Calculated properties

formula; symmetry; method; result
C10H22Br2N2; C2/c; r2SCAN+rVV10; "electrons per atom (filled shells, C 2p) 3.0; band centre from the valence band top (filled shells, C 2p) -4.81 eV; electrons per atom (filled shells, H 1s) 0.7; band centre from the valence band top (filled shells, H 1s) -5.25 eV; electrons per atom (filled shells, N 2p) 3.6; band centre from the valence band top (filled shells, N 2p) -7.53 eV"
ordered Ta0.2Nb0.8Mn; P4/mmm; DFT (r2SCAN); "electrons per atom (filled shells, Ta 5d) 4.0; band centre from the Fermi level (filled shells, Ta 5d) -2.86 eV; electrons per atom (filled shells, Nb 4d) 4.3; band centre from the Fermi level (filled shells, Nb 4d) -2.79 eV; electrons per atom (filled shells, Mn 3d) 5.9; band centre from the Fermi level (filled shells, Mn 3d) -1.91 eV"
InTlCl3; P-3; r2SCAN+rVV10; "electrons per atom (filled shells, Cl 3p) 5.4; band centre from the valence band top (filled shells, Cl 3p) -2.03 eV"
HfMgSc; P4/nmm; DFT (r2SCAN); "electrons per atom (filled shells, Sc 3d) 2.0; band centre from the Fermi level (filled shells, Sc 3d) -0.97 eV; electrons per atom (filled shells, Hf 5d) 3.1; band centre from the Fermi level (filled shells, Hf 5d) -1.34 eV"
Sn12Co4Ca; Im-3; DFT (r2SCAN); "electrons per atom (filled shells, Co 3d) 8.0; band centre from the Fermi level (filled shells, Co 3d) -1.61 eV; electrons per atom (filled shells, Sn 5s) 1.6; band centre from the Fermi level (filled shells, Sn 5s) -6.94 eV; electrons per atom (filled shells, Sn 5p) 2.6; band centre from the Fermi level (filled shells, Sn 5p) -2.82 eV"
GaDy3O6; Cmc21; DFT (r2SCAN); "electrons per atom (filled shells, Dy 5d) 1.2; band centre from the valence band top (filled shells, Dy 5d) -2.33 eV; electrons per atom (filled shells, Ga 4s) 0.5; band centre from the valence band top (filled shells, Ga 4s) -5.17 eV; electrons per atom (filled shells, Ga 4p) 0.8; band centre from the valence band top (filled shells, Ga 4p) -3.06 eV"
Ba2SrCa3; Cmmm; DFT (r2SCAN); "electrons per atom (filled shells, Ba 5p) 6.0; band centre from the Fermi level (filled shells, Ba 5p) -14.54 eV"
GaInSr2Se5; Cmc21; r2SCAN+rVV10; "electrons per atom (filled shells, Se 4p) 4.9; band centre from the valence band top (filled shells, Se 4p) -1.76 eV"